{"compound": "CuAu-ordered Ga0.5Al0.5N", "system": "biaxially strained by +2.4% in the (001) plane", "method": "DFT (LDA)", "remark": "doubtful", "hole effective mass (harmonic mean over directions) [mₑ]": 0.572}
{"compound": "c-BAs", "system": "biaxially strained by +0.8% in the (111) plane", "method": "DFT-PBE", "hole effective mass (harmonic mean over directions) [mₑ]": 0.233}
{"compound": "KICl2", "space_group": "R-3m", "method": "TPSS", "hole effective mass (harmonic mean over directions) [mₑ]": 1.369}
{"compound": "ZrSiC2", "space_group": "No. 156", "system": "uniaxial [11-20] strain of +2.4%, laterally clamped", "method": "rSCAN", "hole effective mass (harmonic mean over directions) [mₑ]": 0.341}
{"compound": "rock-salt CaSe", "system": "biaxially strained by -1% in the (001) plane", "method": "AM05", "hole effective mass (harmonic mean over directions) [mₑ]": 0.379}
{"compound": "zinc-blende SiC", "system": "under biaxial strain of +1% in the (001) plane, other dimensions fixed", "experiment": "unstrained SiC (3C, F-43m): hole mass = 0.45 m_e", "method": "PBE+D3(BJ)", "hole effective mass (harmonic mean over directions) [mₑ]": 0.496, "strain energy per atom [meV per atom]": 3.338, "average in-plane normal stress (+ tensile, − compressive) [GPa]": 5.107}
{"compound": "cubic ZnTe", "system": "under 1.5 GPa", "experiment": "ZnTe (F-43m) at ambient pressure: hole mass = 0.6 m_e (300 K), shear modulus = 23 GPa (polycrystal, 298 K), Young's modulus = 61.1 GPa, C11 = 71.1 GPa (298 K); ZnTe (zincblende, F-43m) at ambient pressure: C12 = 40.8 GPa (298 K)", "method": "DFT-PBEsol", "hole effective mass (harmonic mean over directions) [mₑ]": 0.189, "Hill-averaged shear modulus G_H [GPa]": 24.62, "E_VRH [GPa]": 64.68, "elastic stiffness coefficient c11 [GPa]": 78.57, "elastic stiffness coefficient c12 [GPa]": 47.29}
{"compound": "zinc-blende AlAs", "space_group": "No. 216", "method": "DFT (LDA)", "hole effective mass (harmonic mean over directions) [mₑ]": 0.223}
{"compound": "KNbO2", "space_group": "P63/mmc", "method": "WC", "hole effective mass (harmonic mean over directions) [mₑ]": 0.529}
{"compound": "GaAl2PSb2", "space_group": "Cm", "method": "DFT-PBEsol", "hole effective mass (harmonic mean over directions) [mₑ]": 0.172, "Hill-averaged shear modulus G_H [GPa]": 34.28, "E_VRH [GPa]": 86.86, "Poisson's ratio ν_H in the Hill approximation": 0.267, "Vickers hardness (empirical model) [GPa]": 5.177}
{"compound": "NaSbN2", "space_group": "R-3m", "method": "DFT-PBEsol", "hole effective mass (harmonic mean over directions) [mₑ]": 1.736, "Hill-averaged shear modulus G_H [GPa]": 74.14, "E_VRH [GPa]": 181.0, "elastic stiffness coefficient c11 [GPa]": 304.5, "elastic stiffness coefficient c12 [GPa]": 72.49}
{"compound": "2H-AlN", "system": "biaxially strained by -1.5% in the (0001) plane", "method": "DFT-r2SCAN", "hole effective mass (harmonic mean over directions) [mₑ]": 0.779}
{"compound": "c-BN", "system": "uniaxial strain ε = -1.2% along [110]", "method": "WC", "hole effective mass (harmonic mean over directions) [mₑ]": 0.535}
{"compound": "3C-GaP", "system": "biaxially strained by +0.8% in the (001) plane", "experiment": "unstrained GaP (sphalerite, F-43m): hole mass = 0.67 m_e", "method": "revTPSS", "hole effective mass (harmonic mean over directions) [mₑ]": 0.209, "strain energy per atom [meV per atom]": 0.922, "average in-plane normal stress (+ tensile, − compressive) [GPa]": 1.056}
{"compound": "yttrium scandium aluminum nitride (YScAl2N4)", "space_group": "No. 166", "method": "DFT-PBEsol", "hole effective mass (harmonic mean over directions) [mₑ]": 0.450, "Hill-averaged shear modulus G_H [GPa]": 127.9, "E_VRH [GPa]": 319.9, "elastic stiffness coefficient c11 [GPa]": 403.1, "elastic stiffness coefficient c12 [GPa]": 133.6}
{"compound": "indium scandium aluminum nitride (InScAl2N4)", "space_group": "No. 82", "method": "DFT-PBEsol", "remark": "doubtful", "hole effective mass (harmonic mean over directions) [mₑ]": 1.546}
{"compound": "rock-salt MgO", "system": "+1.5% [001]/[110] shear strain", "method": "PBE+D3(BJ)", "hole effective mass (harmonic mean over directions) [mₑ]": 0.914, "strain energy per atom [meV per atom]": 0.952, "tangential stress [GPa]": 2.175}
{"compound": "B1 MgS", "system": "under 10 GPa", "method": "DFT-PBE", "hole effective mass (harmonic mean over directions) [mₑ]": 0.511}
{"compound": "InBN2", "space_group": "No. 115", "method": "DFT-PBEsol", "hole effective mass (harmonic mean over directions) [mₑ]": 0.302, "Hill-averaged shear modulus G_H [GPa]": 114.1, "E_VRH [GPa]": 291.7, "elastic stiffness coefficient c11 [GPa]": 398.5, "elastic stiffness coefficient c12 [GPa]": 73.12}
{"compound": "MgCN2", "space_group": "No. 166", "system": "biaxially strained by +2.4% in the (0001) plane", "method": "DFT-PBEsol", "hole effective mass (harmonic mean over directions) [mₑ]": 1.213, "Hill-averaged shear modulus G_H [GPa]": 27.15, "E_VRH [GPa]": 73.83, "elastic stiffness coefficient c11 [GPa]": 125.4, "elastic stiffness coefficient c12 [GPa]": 36.27}
{"compound": "hafnium nickel silicide (HfNiSi)", "space_group": "No. 216", "method": "DFT-r2SCAN", "hole effective mass (harmonic mean over directions) [mₑ]": 0.626}
{"compound": "scandium silver selenide (ScAgSe2)", "space_group": "No. 164", "system": "under biaxial strain of +1.5% in the (0001) plane, other dimensions fixed", "method": "AM05", "hole effective mass (harmonic mean over directions) [mₑ]": 0.251, "strain energy per atom [meV per atom]": 4.650, "average in-plane normal stress (+ tensile, − compressive) [GPa]": 2.264}
{"compound": "rock-salt MgSe", "space_group": "No. 225", "system": "uniaxial strain ε = +1.5% along [110]", "method": "DFT-r2SCAN", "hole effective mass (harmonic mean over directions) [mₑ]": 0.398, "strain energy per atom [meV per atom]": 1.569, "stress along the uniaxial loading direction (positive for tension) [GPa]": 1.656}
{"compound": "gallium aluminum nitride (GaAl2N3)", "space_group": "No. 139", "system": "under biaxial strain of -2.25% in the (100) plane, other dimensions fixed", "method": "DFT-PBE", "remark": "doubtful", "hole effective mass (harmonic mean over directions) [mₑ]": 0.576}